DFT results

an SnS-type monolayer of GeSe (at -1% biaxial strain, uniform polarization reversal at fixed lattice) was studied in DFT (PBEsol) (remark: not checked against measurements), where its transition barrier between opposite polarization states equals 16.68 meV per 4-atom cell.